First-principles data

Compound & Symmetry & System & Method & Remark & Result \\
\hline
hexagonal La2O3 & P-3m1 & defect pair of an O monovacancy and substitutional Hf on the La site, charge -3, spin 1, on the O site with 4 La at a mean 2.39 Å, about Cs symmetry, nucleus: O with 1 Hf at 2.04 Å and 3 La at 2.43 to 2.61 Å, 2.61 Å from the atom with the most spin & PBEsol on HSE06 geometries & the ground state is unsure; the sign means little, as η is near 1 & electric quadrupole interaction constant eQV_zz/h of O-17 -1.03 MHz \\
otherwise H-terminated Si(110) & - & band of the antisymmetric C-H stretch of CH3 bonded to Si (2 modes per cell) at the reacting site after the step Ga(CH3)3(g) → Ga(CH3)2* + CH3* (at two bonded surface atoms (bare Si and bare Si)), 1.3 nm² cell & rev-vdW-DF2 & the product may have lower forms & average length of the stretching bonds 1.102 Å \\
Hf(C5H5)(NMe2)3 on clean palladium (111) & - & coverage 0.95 per nm², intact & rev-vdW-DF2 & - & shortest N-Pd bond length between adsorbate and surface 2.19 Å \\
clean Ru(0001) & - & band of the C-C stretch of CH bonded to two C and Ru (the highest in wavenumber of 5 such; 2 modes per cell) at the reacting site after the step RuCp2 → Ru(C5H5)* + C5H5*, 1.0 nm² cell & rev-vdW-DF2 & such values missed their lab check in r2SCAN+rVV10; the product may have lower forms & mean harmonic wavenumber weighted by IR intensity 1338 cm-1 \\
m-Hf0.5Zr0.5O2 (111) slab in vacuum (P21/c, 6 cation layers) & - & Hf and Zr in alternate planes, bare, doped with 1 Si for Hf per 49 Å² cell, dopants in the second cation layer & one-shot HSE06 on r2SCAN+rVV10 orbitals and geometries & not checked against measurements & energy of solution of silicon from α-cristobalite, releasing monoclinic HfO2 1.633 eV per Si \\
monoclinic HfO2 & P2_1/c & defect pair of an O monovacancy and substitutional Nb on the Hf site, in its lowest form at each charge & DD-r2SCAN & the supercell may bias an open shell's anisotropy; not checked against measurements & algebraically smallest eigenvalue of P_ij, the elastic dipole tensor, in the 0 charge state (positive if the crystal expands) -5.4 eV; P_2 (q = 0), elastic dipole tensor eigenvalue with P_1 ≤ P_2 ≤ P_3 (positive for expansion) -3.1 eV; maximum eigenvalue of the elastic dipole tensor P_ij for q = 0 (positive = expansive) -2.0 eV \\
interstitial O in amorphous In-Zn oxide (In:Zn = 2:1) & - & charge -1, with O bonded to Zn at 1.97 Å, Zn at 2.05 Å, In at 2.17 Å & r2SCAN & a learned potential made the glass & net charge on that O (Bader partitioning) -0.97 e \\
α-SiO2 (cristobalite) (101) functionalized with 4.9 NH2 groups per nm² & - & etch step (*O)3SiF + H2O(g) → (*O)2SiF(OH) + *OH (H2O breaking the Si-O back bond), 1.63 nm² cell & HSE06-D3(BJ)//r2SCAN+rVV10 & the surface is metastable, as it has a lower form & theoretical pre-reaction bandgap of the thin slab with surface states 5.92 eV; slab HOMO energy vs. vacuum before the reaction step -6.62 eV; slab LUMO energy vs. vacuum before the reaction step -0.70 eV; theoretical thin-slab bandgap (transition state, surface states included) 6.12 eV; theoretical thin-slab band gap including surface states with the products adsorbed 6.10 eV \\
monoclinic ZrO2 & P21/c & Ga on Zr's site next to Hf on Zr's site, charge 0, spin 1/2, about C1 symmetry, nucleus: O with 1 Ga at 2.17 Å and 2 Zr at 2.28 to 2.29 Å, with the most spin & r2SCAN on HSE06 geometries & a lower, rearranged state exists & electric quadrupole interaction constant eQV_zz/h of O-17 -13.0 MHz; atomic spin population (Voronoi partitioning) 0.807 electrons \\
alpha-Al2O3 & R-3c & substitutional Hg on the Al site, net spin 2 μB at charge +1 and 1 μB at charge 0 & HSE06 & such barriers missed their lab check, and real ones can be far lower & classical hole capture barrier at charge 0 from the configuration coordinate diagram 0.12 eV; nonradiative hole capture barrier in the Marcus approximation, charge state 0 before capture 0.08 eV \\
the reaction Rh(acac)* + O* → Rh(CH3C(O)CHC(CH2)O)* + OH* on Rh(100) & - & acac: acetylacetonate & RPBE//rev-vdW-DF2 & - & reaction barrier referenced to the separately adsorbed reactants 1.05 eV \\
amorphous In-Ga-O with In:Ga = 1:1 & - & Ga atom (bonded to 4 O; 3.70 Å from the defect) at an O vacancy holding one H (charge +1; as H on metal; the missing O was bonded to 1 In and 2 Ga; nearest metals Ga at 1.6 Å, In at 2.1 Å, Ga at 2.1 Å, In at 3.5 Å and Ga at 3.7 Å) & r2SCAN & not checked against measurements; a learned potential made the glass; without the cell's charged background, about 0.2 eV higher per unit of positive charge; with the core hole its sign may differ & Ga 1s binding energy shift in the initial-state approximation, relative to the Ga mean in the pristine film 0.17 eV; Ga 1s binding energy shift in the initial-state approximation, relative to the same atom without the defect 0.19 eV \\